First-principles data

Within BEEF-vdW on rev-vdW-DF2 geometries, an ordered monolayer of the alkyne C10H18 (R-C≡CH → RCC* + ½ H2, R = octyl) on bare Rh(111) (4.6 molecules per nm², 2 per cell) (remark: this kind of calculation missed its lab check; such changes were mostly too negative) is found to have a work function difference (coated minus uncoated) of -1.28 eV. Within r²SCAN+rVV10 on rev-vdW-DF2 geometries, an ordered monolayer of the sulfonic acid C4H10O3S (R-SO3H → RSO3* + ½ H2, R = butyl) on adsorbate-free RuAl(110) (3.99 molecules per nm², 1 per cell) (remark: this kind of calculation missed its lab check; r2SCAN+rVV10's magnetism here may be an artefact; such changes were mostly too negative) is found to have a work function difference (coated minus uncoated) of -0.58 eV. An ordered monolayer of the carboxylic acid C7H5F9O2 (R-COOH → RCOO* + ½ H2, R = 1H,1H,2H,2H-perfluorohexyl) on bare Ni(111) surface (2.4 molecules per nm², 1 per cell) was studied in rev-vdW-DF2 (remark: this kind of calculation missed its lab check; such changes were mostly too negative), where its work function difference (coated minus uncoated) equals 0.30 eV. Within rev-vdW-DF2, an ordered monolayer of the phosphonic acid C6H7O3P (R-PO(OH)2 → RPO3H* + ½ H2, R = phenyl) on bare Pt(111) surface (5 molecules per nm², 2 per cell) (remark: this kind of calculation missed its lab check; such changes were mostly too negative; includes a rearrangement of the surface) is found to have a work function difference (coated minus uncoated) of -2.63 eV. An ordered monolayer of the carboxylic acid C19H38O2 (R-COOH → RCOO* + H*, R = octadecyl, H* on a surface anion) on clean monoclinic ZrO₂(001) (2.48 molecules per nm², 2 per cell) was studied in rev-vdW-DF2 (remark: this kind of calculation missed its lab check; such changes were mostly too negative; the surface may rebuild to a lower form; includes a rearrangement of the surface), where its ΔΦ (vacuum level shift, no band bending) equals -1.26 eV. Within r²SCAN+rVV10 on rev-vdW-DF2 geometries, an ordered monolayer of the phosphonic acid C6H6F9O3P (R-PO(OH)2 → RPO3H* + H*, R = 1H,1H,2H,2H-perfluorohexyl, H* on a surface anion) on adsorbate-free AlN(101̄0) (3.24 molecules per nm², 1 per cell) (remark: this kind of calculation missed its lab check; such changes were mostly too negative; protons moved, so the layer isn't quite the equation's product) is found to have a ΔΦ (vacuum level shift, no band bending) of 2.73 eV.